Sr6As2PN [P21/c] by r2SCAN + spin-orbit coupling → r2SCAN band gap with spin-orbit coupling 1.23 eV
junitoite (CaZn₂Si₂O₇·H₂O) by r2SCAN + spin-orbit coupling → r2SCAN band gap with spin-orbit coupling 4.27 eV
GeAsP [P1, triclinic] by r2SCAN + spin-orbit coupling → r2SCAN band gap with spin-orbit coupling 1.01 eV
Rb4CuAgP2 [C2/m] by r2SCAN + spin-orbit coupling → r2SCAN band gap with spin-orbit coupling 1.34 eV
Ba₂BiPaS₆ [C2/m, monoclinic] by r2SCAN + spin-orbit coupling → r2SCAN band gap with spin-orbit coupling 1.63 eV
Sr₃B₂S₆ [C2/m, monoclinic] by r2SCAN + spin-orbit coupling → r2SCAN band gap with spin-orbit coupling 2.48 eV
C₁₅H₂₂N₂ [P2₁, monoclinic] by r2SCAN + spin-orbit coupling → r2SCAN band gap with spin-orbit coupling 2.62 eV
LiTl2AgSe2 [Ibam] by r2SCAN + spin-orbit coupling → r2SCAN band gap with spin-orbit coupling 0.87 eV